We ran DFT-HSE06 on RbSnCl3 (rubidium tin trichloride) (P21/c, monoclinic) and found that its calculated E_g^dir is 3.56 eV. We ran DFT-r2SCAN on RbTi2NbBi4 (C2/m, monoclinic) and found that its volume per atom is 28 Å³ per atom.